Within HSE06+D3, Ag2Bi2O2SSe [P4mm, #99] is found to have a lattice constant a of 3.946 Å, a lattice constant c of 9.250 Å, a density of 8.954 g/cm³ and a mean distance to the nearest neighbour of 2.500 Å.
Within PET-OMAD-S (machine-learned potential), BiSbSeTe2 [C2, #5] is found to have a lowest optical phonon at the zone centre (negative if imaginary) of 30.47 cm⁻¹.
Within r²SCAN+rVV10, Ir3Si [Fm-3m, #225] is found to have a volume of 14 Å³/atom.
Within r²SCAN+D4, In4SiS3 [Pmmm, #47] (remark: doubtful) is found to have an energy relative to the I4/mmm order of 8.970 meV/atom.
Within GW (G0W0 from r²SCAN), C20H14N4 [P-1] is found to have a theoretical band gap of 3.9 eV.
GaNbO4 (gallium orthoniobate) [C2/m, #12] was studied in OFR2 (remark: doubtful: it includes the strain energy of another functional's geometry), where its formation energy equals -2.4 eV/atom.
Within BLYP, CuAu2In2 [P-3m1, #164] is found to have a density of states within about 0.2 eV of the Fermi level of 0.238 states/eV per atom.
Within PET-MAD-S 1.6 (machine-learned potential), NaVN2 [Fd-3m, #227] is found to have a bulk modulus of 110 GPa.